We ran r2SCAN with HSE06 band edges on the point defect Sc_Mg in ordered Mg0.25Zn0.75Se in P-43m (alloy with an ordered atomic arrangement) (remark: a further charge may be stable; this method missed its lab check) and found that its q_max (stable charge states) is 1 e and its q_min (lowest stable charge state) is 0.00 e.

When the point defect Cu_Hf in ferroelectric orthorhombic HfO2 is calculated with DD-RSH-CAM (remark: a further charge may be stable; this method missed its lab check), the q_max (stable charge states) is 1 e.